Calculated properties

[Co(HO<sub>2</sub>)(O<sub>2</sub>)(H<sub>2</sub>O)<sub>4</sub>] in aqueous solution, octahedral, quintet, ligand bound by 2 O, protonated at O; ligand, in any protonation state: peroxide / ωB97M-V/SMD//B3LYP-D4 with no outer waters (remark: a ligand is largely a radical, so the oxidation state is only formal) / lowest Wiberg bond order from Co to the ligand's O: 0.20 / highest Wiberg bond order from Co to the ligand's O: 0.33 / minimum Co–water Wiberg bond order: 0.13 / maximum cobalt–water bond order (Wiberg): 0.15